DFT results

We ran DD-PBE0 on HSE06 geometries on the Mg-Y pair (Mg_Al–Y_Al) in alpha-Al₂O₃ (R3̄c) (charge 0, spin 1/2, about C1 symmetry, nucleus: O with 2 Al at 1.85 to 1.92 Å, 1 Mg at 2.00 Å and 1 Y at 2.11 Å, 2.22 Å from the atom with the most spin) and found that its isotropic part of the ¹⁷O hyperfine tensor is -65.4 MHz, its axial component of the ¹⁷O hyperfine tensor, (A∥ − A_iso)/2 is -46.8 MHz, its e²qQ/h for ¹⁷O is -4.64 MHz and its Voronoi spin population of the atom is 0.275 electrons. When the Zr-N pair (Zr_Hf–Nᵢ) in monoclinic HfO₂ (P2₁/c) (charge +2, spin 1/2, about C1 symmetry, nucleus: O with 1 N at 1.35 Å and 3 Hf at 2.21 to 2.43 Å, 1.35 Å from the atom with the most spin) is calculated with PBEsol on HSE06 geometries, the isotropic part of the ¹⁷O hyperfine tensor is -7.49 MHz, the axial component of the ¹⁷O hyperfine tensor, (A∥ − A_iso)/2 is -26.3 MHz, the e²qQ/h for ¹⁷O is -10.6 MHz and the Voronoi spin population of the atom is 0.149 electrons.